DFT results

- gas-phase reaction MoOF4 + SiF(OH)(OSiH3)2 → MoO(OSiF(OSiH3)2)F3 + HF, second reactant: a molecular model of a silanol beside a fluoride; surface modeled: silica: ωB97M-V//ωB97X-D3(BJ) (remark: not checked against measurements; the new group bends back onto the metal, which a surface may not allow) reaction enthalpy at 298 K -3.3 kJ/mol, Gibbs energy of reaction at 100 °C and 1 bar 21.0 kJ/mol, Gibbs energy of reaction at 200 °C and 1 bar 27.0 kJ/mol, Gibbs energy of reaction at 300 °C and 1 bar 32.8 kJ/mol, Gibbs energy of reaction at 400 °C and 1 bar 38.5 kJ/mol
- gas-phase ligand-exchange reaction MoO2F2 + AlCl3 → MoO2ClF + AlCl2F: ωB97M-V//ωB97X-D3(BJ) (remark: not checked against measurements) reaction enthalpy at 298 K -21.4 kJ/mol, Gibbs energy of reaction at 100 °C and 1 bar -26.9 kJ/mol, Gibbs energy of reaction at 200 °C and 1 bar -28.4 kJ/mol, Gibbs energy of reaction at 300 °C and 1 bar -29.9 kJ/mol, Gibbs energy of reaction at 400 °C and 1 bar -31.4 kJ/mol
- insertion reaction BBr$_{3}$ + SiH$_{2}$ → BBr$_{2}$SiH$_{2}$Br in the gas phase: PBE0-D3(BJ)//ωB97X-D3(BJ) reaction enthalpy at 298 K -255.4 kJ/mol
- gas-phase reaction Al(N(CH3)2)2F → Al(N(CH3)2)F + N(CH3)2: r2SCAN+rVV10//PBE0-D3(BJ) (remark: not checked against measurements) reaction enthalpy at 298 K 350.8 kJ/mol
- gas-phase reaction Ru(C6H6)(chd) → Ru(chd) + C6H6, chd: 1,3-cyclohexadiene: PBE0-D3(BJ) (remark: not checked against measurements) reaction enthalpy at 298 K 298.7 kJ/mol, reaction entropy at 298 K and 1 bar 175 J/(mol K)
- gas-phase reaction cod → cyclo[CCH2CH2CHCHCH2CH2CH] + H, cod: 1,5-cyclooctadiene: RPBE//PBE0-D3(BJ) (remark: not checked against measurements) reaction enthalpy at 298 K 401.3 kJ/mol
- the gas-phase reaction Ru(acac)2(CO)2 + H2 → RuH(acac)(CO)2 + Hacac, acac: acetylacetonato: PBE0-D3(BJ) (remark: not checked against measurements) reaction enthalpy at 298 K 40.6 kJ/mol, reaction entropy at 298 K and 1 bar 92 J/(mol K)
- gas-phase reaction CH3NCH2 → CH2NCH2 + H: optB88-vdW//PBE0-D3(BJ) (remark: not checked against measurements) reaction enthalpy at 298 K 355.9 kJ/mol